Calculated properties

Within MACE-MPA-0 (machine-learned potential), a (11-20)-oriented CoPtNiAl surface (space group R3m, rhombohedral) (6.7 Å film) is found to have a surface energy of 1.69 J/m2.

Within PBEsol, a (100)-oriented IrPdZnSn surface (space group I-4m2, tetragonal) (8.3 Å film) is found to have a surface energy of 1.36 J/m2.

a (110)-oriented Hf2NbCN2 surface (space group I4mm, tetragonal) (6.7 Å film) was studied in MACE-MPA-0 (machine-learned potential), where its surface energy equals 1.55 J/m2.

a (100)-oriented BaMg2O3 surface (space group Immm, orthorhombic) (8.9 Å film) was studied in HISS (remark: doubtful: it includes the strain energy of another functional's geometry), where its surface energy equals 1.40 J/m2.

a (100)-oriented Pb2CdSSe2 surface (space group Imm2, orthorhombic) (10.3 Å film) was studied in PET-OMat-S (machine-learned potential), where its surface energy equals 0.43 J/m2.

Within PBEsol, a (11-20)-oriented Ba4N2HBr surface (space group R-3m, rhombohedral) (4.0 Å film) is found to have a surface energy of 0.27 J/m2.

a (100)-oriented CaPtAl surface (space group P4/nmm, tetragonal) (6.3 Å film) was studied in r2SCAN, where its surface energy equals 1.10 J/m2.

The (110) surface of Zr2AuAg (space group P4mm) (7.4 Å film) was studied in PET-OMAD-S (machine-learned potential), where its surface energy equals 1.55 J/m2.

a (10-11)-oriented Co5Ge3 surface (space group P63/mcm, hexagonal) (3.7 Å film) was studied in PBEsol, where its surface energy equals 1.63 J/m2.

a (11-20)-oriented Rb2YScS4 surface (space group P-3m1, trigonal) (5.9 Å film) was studied in PBEsol, where its surface energy equals 0.67 J/m2.

Within r2SCAN, a (110)-oriented Zr2PdGa surface (space group P4/mmm, tetragonal) (4.3 Å film) is found to have a surface energy of 1.57 J/m2.

Within MACE-MPA-0 (machine-learned potential), a (110)-oriented CoNiCu surface (space group P4mm, tetragonal) (3.5 Å film) is found to have a surface energy of 1.92 J/m2.

Within HSE06, a (110)-oriented Fe3Co2Ni surface (space group P4mm, tetragonal) (6.9 Å film) (remark: doubtful: it includes the strain energy of another functional's geometry) is found to have a surface energy of 1.76 J/m2.

a (110)-oriented Y3Ru2Au surface (space group P4/mmm, tetragonal) (4.8 Å film) was studied in r2SCAN+D3(BJ)+SOC, where its surface energy equals 1.58 J/m2.

The (11-20) surface of Co2NiCu (space group R3m) (3.7 Å film) was studied in PBEsol, where its surface energy equals 2.61 J/m2.

a (10-11)-oriented Sb3Te2 surface (space group R-3m, rhombohedral) (10.9 Å film) was studied in PBEsol, where its surface energy equals 0.36 J/m2.

a (100)-oriented Pd5Zn2Al surface (space group I4/mmm, tetragonal) (10.0 Å film) was studied in HSE06 (remark: doubtful: it includes the strain energy of another functional's geometry), where its surface energy equals 1.39 J/m2.

The (001) surface of V10Mn (space group C2/m) (14.6 Å film) was studied in PBEsol, where its surface energy equals 3.01 J/m2.

Within HSE06, a (11-20)-oriented Pd2AsTe surface (space group P-6m2, hexagonal) (7.9 Å film) (remark: doubtful: it includes the strain energy of another functional's geometry) is found to have a surface energy of 0.48 J/m2.

Within HISS+SOC, a (110)-oriented TaNb2W3 surface (space group P4/mmm, tetragonal) (4.5 Å film) (remark: doubtful: it includes the strain energy of another functional's geometry) is found to have a surface energy of 3.30 J/m2.

Within PBEsol, a (101)-oriented NiSe surface (space group P42/mnm, tetragonal) (9.3 Å film) is found to have a surface energy of 0.64 J/m2.

Within PET-MAD-S 1.6 (machine-learned potential), a (11-20)-oriented Zr4Sb2AsP surface (space group P-3m1, trigonal) (3.8 Å film) (remark: doubtful) is found to have a surface energy of 1.17 J/m2.

The (11-20) surface of MnSb2O6 (space group P-31m) (10.4 Å film) was studied in LDA+U (remark: doubtful: it includes the strain energy of another functional's geometry), where its surface energy equals 1.63 J/m2.

a (100)-oriented CsNaTe surface (space group P4/nmm, tetragonal) (10.5 Å film) was studied in LDA (remark: doubtful: it includes the strain energy of another functional's geometry), where its surface energy equals 0.30 J/m2.

Within PBEsol, a (100)-oriented Ba2ThS6 surface (space group P42/nmc, tetragonal) (10.9 Å film) is found to have a surface energy of 0.49 J/m2.

Within PBEsol, the (100) surface of BaMg2PtAu (space group I4mm) (4.4 Å film) is found to have a surface energy of 0.85 J/m2.

Within LDA, a (110)-oriented Zr2ZnIn surface (space group P4/mmm, tetragonal) (6.4 Å film) (remark: doubtful: it includes the strain energy of another functional's geometry) is found to have a surface energy of 1.81 J/m2.

Within MACE-MPA-0 (machine-learned potential), a (100)-oriented ScZn2Ga2 surface (space group I4/mmm, tetragonal) (3.9 Å film) is found to have a surface energy of 1.03 J/m2.

Within vdW-DF, a (010)-oriented YCuSTe surface (space group P21/c, monoclinic) (11.0 Å film) (remark: doubtful: it includes the strain energy of another functional's geometry) is found to have a surface energy of 0.77 J/m2.

a (100)-oriented CaCo2P2 surface (space group P4/nmm, tetragonal) (3.8 Å film) was studied in BEEF-vdW (remark: doubtful: it includes the strain energy of another functional's geometry), where its surface energy equals 1.07 J/m2.

Within HSE12, a (0001)-oriented Mg6In8Ga surface (space group R-3, rhombohedral) (12.2 Å film) (remark: doubtful: it includes the strain energy of another functional's geometry) is found to have a surface energy of 0.43 J/m2.

Within HSE06, the (100) surface of Ta4Mo (space group I4/m) (10.9 Å film) (remark: doubtful: it includes the strain energy of another functional's geometry) is found to have a surface energy of 3.14 J/m2.